Computed values

| Crystal | Case | Theory | Remark | Smallest bond length d(Si–Ni) [angstrom] | Largest bond length d(Si–Ni) [angstrom] | r(Si-Si) [angstrom] | Bond length between surface Si and adsorbate N [angstrom] |
|---|---|---|---|---|---|---|---|
| bare NiSi(010), in the setting Pnma, whose b is the shortest axis | surface Si atom (bonded to 4 Ni and Si, and to N of the adsorbate; 0.2 Å above the adsorbate-free surface's top heavy atom) beside intact adsorbed NH2, coverage 0.89 per nm² | r2SCAN+rVV10 | the thin slab distorts; the surface is metastable, as it has a lower form | 2.27 | 2.48 | 2.51 | 1.71 |